DFT results

Formula  Space group  Method  Minimum optical phonon frequency ω_min at the Γ point (imaginary modes negative) [1/cm]
ZrWS4  Cm  HSE06+D3(BJ)  112.5